Computed values

Task: estimate the B2GP-PLYP-D3(BJ)//ωB97X-D3(BJ) result for gaseous NiCl2(tmeda)⁺ (quartet, cation of: dichloro(tetramethylethylenediamine)nickel) (remark: a ground state's spin is unsure).
Answer: electronic energy of the doublet relative to the quartet 0.42 eV